Q: What does DFT-HSE06 give for Mn on Al's site in alpha-Al2O3 (R-3c) (charge -1, spin 5/2, about C3 symmetry, nucleus: Al with 6 O at 1.85 to 1.99 Å, 3.41 Å from the atom with the most spin, mean of 3 alike) (remark: the isotropic part lacks core polarization)?
A: The principal ²⁷Al hyperfine value (smallest in size) is 0.96 MHz, the principal ²⁷Al hyperfine value (middle in size) is 1.06 MHz and the principal ²⁷Al hyperfine value (largest in size) is 2.70 MHz.

Q: What does DFT-HSE06 give for W replacing Al in AlN (charge -1, spin 2, about Cs symmetry, nucleus: Al with 4 N at 1.85 to 1.91 Å, 3.07 Å from the atom with the most spin) (remark: sensitive to the k-mesh; the isotropic part lacks core polarization)?
A: The principal ²⁷Al hyperfine value (smallest in size) is 7.31 MHz, the principal ²⁷Al hyperfine value (middle in size) is 7.39 MHz and the principal ²⁷Al hyperfine value (largest in size) is 9.71 MHz.

Q: What does DFT-HSE06 give for Al on Hf's site next to Si on Hf's site in monoclinic HfO2 (P21/c) (charge 0, spin 1/2, about C1 symmetry, nucleus: Al with 6 O at 1.86 to 2.01 Å, part of the defect, 4.95 Å from the atom with the most spin) (remark: a lower, rearranged state exists; the isotropic part lacks core polarization)?
A: The principal ²⁷Al hyperfine value (smallest in size) is -0.20 MHz, the principal ²⁷Al hyperfine value (middle in size) is -0.22 MHz and the principal ²⁷Al hyperfine value (largest in size) is 0.72 MHz.

Q: What does DFT-HSE06 give for Al replacing Si neighboring Hf replacing Si in β-Si$_{3}$N$_{4}$ (P6$_{3}$/m) (charge 0, spin 1/2, about Cs symmetry, nucleus: Al with 4 N at 1.79 to 1.86 Å, part of the defect, 1.86 Å from the atom with the most spin) (remark: the isotropic part lacks core polarization)?
A: The principal ²⁷Al hyperfine value (smallest in size) is -19.1 MHz, the principal ²⁷Al hyperfine value (middle in size) is -20.9 MHz and the principal ²⁷Al hyperfine value (largest in size) is -21.0 MHz.

Task: estimate the DFT-HSE06 result for Al replacing Mg neighboring Ti replacing Mg in MgO (charge 0, spin 3/2, about C2v symmetry, nucleus: Al with 6 O at 1.91 to 1.99 Å, part of the defect, 3.0 Å from the atom with the most spin) (remark: the isotropic part lacks core polarization).
Answer: principal ²⁷Al hyperfine value (smallest in size) 21.7 MHz, principal ²⁷Al hyperfine value (middle in size) 21.9 MHz and principal ²⁷Al hyperfine value (largest in size) 23.5 MHz

Task: estimate the DFT-HSE06 result for Al replacing Ge neighboring Si replacing Ge in rutile GeO$_{2}$ (P4$_{2}$/mnm) (charge 0, spin 1/2, about Cs symmetry, nucleus: Al with 6 O at 1.84 to 2.01 Å, part of the defect, 2.01 Å from the atom with the most spin) (remark: the isotropic part lacks core polarization).
Answer: principal ²⁷Al hyperfine value (smallest in size) -10.8 MHz, principal ²⁷Al hyperfine value (middle in size) -13.5 MHz and principal ²⁷Al hyperfine value (largest in size) -13.6 MHz